DFT results

According to rVV10, VMoSSe3 (P3m1, trigonal) (remark: without LO-TO splitting) has a highest-frequency Γ mode without LO–TO splitting of 403 cm⁻¹.

At the HSE06 level, Rh2CuAl (P4mm) (remark: without LO-TO splitting) shows a highest-frequency Γ mode without LO–TO splitting of 319 cm⁻¹.

According to HSE06, molybdenum tribromide (MoBr3) (R-3c, rhombohedral) (remark: not the ground state; without LO-TO splitting) has a highest-frequency Γ mode without LO–TO splitting of 220 cm⁻¹.

At the PET-OMAD-S (machine-learned potential) level, AgCuIn2Se4 (I-4, tetragonal) (+3% shear, axes [001] and [100]) (remark: without LO-TO splitting) shows a highest-frequency Γ mode without LO–TO splitting of 206 cm⁻¹.

According to r2SCAN, ordered InSe0.5S0.5 (P2/m, monoclinic) (remark: without LO-TO splitting) has a highest-frequency Γ mode without LO–TO splitting of 315 cm⁻¹.

At the LDA level, CaMgAsCl (R-3m, rhombohedral) (at 1.5 GPa) (remark: doubtful: it relaxed to a cell whose proportions differ from the given one's by over 8%; without LO-TO splitting) shows a highest-frequency Γ mode without LO–TO splitting of 304 cm⁻¹.

According to HSE06, ScZrRuCo (F-43m, cubic) (using the ScZrRuIr cell parameters) (remark: doubtful: the cells may be in different spin or electronic states, so their differences needn't come from the stated change; without LO-TO splitting) has a highest-frequency Γ mode without LO–TO splitting of 255 cm⁻¹.

According to PET-MAD-S 1.6+D3(BJ) (machine-learned potential), Fr2TlGaCl6 (Fm-3m, cubic) (remark: without LO-TO splitting) has a highest-frequency Γ mode without LO–TO splitting of 282 cm⁻¹.

According to PBEsol+D3, ordered Cd0.5Hg0.5Se0.75Te0.25 (R3m, rhombohedral) (remark: without LO-TO splitting) has a highest-frequency Γ mode without LO–TO splitting of 214 cm⁻¹.

At the PET-OMAD-S (machine-learned potential) level, BaGa2Se2Te2 (Cccm, orthorhombic) (remark: without LO-TO splitting) shows a highest-frequency Γ mode without LO–TO splitting of 253 cm⁻¹.

According to PET-MAD-S 1.6 (machine-learned potential), Sc4BiTe4 (C2/m, monoclinic) (remark: without LO-TO splitting) has a highest-frequency Γ mode without LO–TO splitting of 213 cm⁻¹.

At the PET-OMAD-S (machine-learned potential) level, AlCdPt2In2 (P-4m2, tetragonal) (using the MgCdPt2In2 cell parameters) (remark: without LO-TO splitting) shows a highest-frequency Γ mode without LO–TO splitting of 218 cm⁻¹.

At the PET-OMat-S (machine-learned potential) level, Nb3Ti2Mo (Amm2, orthorhombic) (remark: without LO-TO splitting) shows a highest-frequency Γ mode without LO–TO splitting of 212 cm⁻¹.

According to GFN1-xTB (tight binding), SnC7Si4 (P1, triclinic) (remark: without LO-TO splitting) has a highest-frequency Γ mode without LO–TO splitting of 1480 cm⁻¹.

At the PET-OMat-S (machine-learned potential) level, Li3AuCl4 (R3m, rhombohedral) (remark: without LO-TO splitting) shows a highest-frequency Γ mode without LO–TO splitting of 412 cm⁻¹.

According to Stillinger-Weber (force field), HgZn4S2Te3 (R3m) (remark: without LO-TO splitting) has a highest-frequency Γ mode without LO–TO splitting of 412 cm⁻¹.